First-principles data

When Y3Ag2Ga [P4/mmm] is calculated with SCAN+rVV10, the density of states within about 0.4 eV of the Fermi level is 0.599 states/eV per atom.
We ran HLE17 on the neutral point defect Mg_Pt (site 3 of 5) in Mg3 Pt12 Sc1 [P4/mmm] (32 atoms per supercell) and found that its density of states within about 0.4 eV of the Fermi level is 0.678 states/eV per atom.
When In substituting for Hg in Cs2HgF5 [P4/mmm] (1 in 4) is calculated with optB88-vdW, the density of states within about 0.4 eV of the Fermi level is 0.315 states/eV per atom.
We ran SG4 on Ag2 S6 Te1 V3 [P-62m] and found that its density of states within about 0.4 eV of the Fermi level is 0.448 states/eV per atom.
We ran HSE12s on the point defect Al_Ga in Au6 Ba2 Ga1 Zn1 [R-3m] (sublattice concentration 1/4) and found that its density of states within about 0.4 eV of the Fermi level is 0.376 states/eV per atom.
When the point defect As_Si in Al1 Ca1 Pd1 Si2 [I-4m2] (sublattice concentration 1/18) is calculated with r2SCAN, the density of states within about 0.4 eV of the Fermi level is 0.205 states/eV per atom.
When the neutral point defect V_Cr in Al6 Cr1 Hf1 [P4/mmm] (32 atoms per supercell) is calculated with MS-PBEl, the density of states within about 0.4 eV of the Fermi level is 0.321 states/eV per atom, the spin polarisation near the Fermi level is -17.61 %, the net spin moment of the cell is 5.394 μB and the largest spin moment on one atom is 2.563 μB.
When the point defect Na_Zr in L12 ZrRh3 (sublattice concentration 1/8) is calculated with r2SCAN, the density of states within about 0.4 eV of the Fermi level is 0.870 states/eV per atom.
We ran r2SCAN on the point defect Ge_Sn in Ni5 Pt1 Sn2 [I4/mmm] (sublattice concentration 1/8) and found that its density of states within about 0.4 eV of the Fermi level is 0.676 states/eV per atom.
We ran HSE06 on the point defect Rh_Ni in B2 nickel monoaluminide [Pm-3m] (sublattice concentration 1/16) and found that its density of states within about 0.4 eV of the Fermi level is 0.281 states/eV per atom.
When a neutral Pd-on-Bi antisite in Pd9ZnBi2 [P4/mmm] (24-atom cell) is calculated with rMS-RPBEl, the density of states within about 0.4 eV of the Fermi level is 0.791 states/eV per atom.
We ran r2SCAN+SOC on the point defect Ga_Al in Al3 Cu3 Ni2 [P-62m] (sublattice concentration 1/9) and found that its density of states within about 0.4 eV of the Fermi level is 0.292 states/eV per atom.
When Ti5P3 [P63/mcm] is calculated with TM, the density of states within about 0.4 eV of the Fermi level is 0.836 states/eV per atom.
When the neutral point defect Hf_Zn in Hf1 Rh1 Sc1 Zn1 [F-43m] (32 atoms per supercell) is calculated with r2SCAN+SOC, the density of states within about 0.4 eV of the Fermi level is 0.708 states/eV per atom.
We ran r2SCAN on Au4 Ba2 Ga1 Ge3 [P-4m2] and found that its density of states within about 0.4 eV of the Fermi level is 0.451 states/eV per atom.
When Ir3 Ti2 Zr3 [P6_3/mcm] is calculated with HSE06, the density of states within about 0.4 eV of the Fermi level is 0.753 states/eV per atom.